CaGaGeH (space group P3m1), neutral H interstitial, 36-atom simulation cell, with respect to the elemental phases by PBE → defect formation energy 1.10 eV
Al5P4As (space group Cm), neutral P vacancy (site 1 of 2), 30-atom cell, from the pure elements by PBE+D3 (remark: doubtful: it includes the strain energy of another functional's geometry) → defect formation energy 4.28 eV
ordered Sc0.5In0.5N (space group R-3m), neutral Sc vacancy defect, biaxially strained by +2% in the (0001) plane ({111} in cubic notation), cell of 28 atoms, elemental reference states by PBE → defect formation energy 8.42 eV
Si4CGe3 (space group Pm), neutral Si vacancy defect (site 1 of 8), 32-atom simulation cell, with respect to the elemental phases by PET-OMat-S (machine-learned potential) → defect formation energy 1.72 eV